{"compound": "trigonal Sc₃C₂F(112̄0)", "space_group": "P3̄m1, no. 164", "system": "5.0 Å thick layer", "method": "rSCAN", "electron affinity χ [eV]": 3.14}
{"compound": "CsSrCl3", "space_group": "Cmcm", "system": "(110) surface, 4.1 Å film", "method": "HSE06@PBE", "electron affinity χ [eV]": 1.97}
{"compound": "In2AlP3", "space_group": "Imm2", "system": "(010) surface, 18.2 Å film", "method": "RPBE", "electron affinity χ [eV]": 3.88}
{"compound": "MgZnSe2", "space_group": "P63mc", "system": "(10-10) surface, 3.5 Å film", "method": "PBEsol", "electron affinity χ [eV]": 3.48}